DFT results

At the r²SCAN level, an O atom (bonded to 2 Ga and 2 Zn; 3.09 Å from the defect) at an O vacancy holding one H (charge -1; as H on metal; the missing O was bonded to 2 In and 2 Zn; nearest metals Zn at 1.7 Å, Zn at 1.9 Å, In at 2.7 Å, In at 2.7 Å and Ga at 3.2 Å) in amorphous phase of InGaZnO₄ (270 K/ps quench) (remark: such values missed their lab check; a learned potential made the glass; metals trap two of the electrons, and in HSE06 such forms are almost never as stable as charge +1; includes a lasting rearrangement of the glass) shows an oxygen-17 quadrupolar coupling C_Q of -2.54 MHz and an asymmetry η_Q of the quadrupole coupling tensor of 0.53.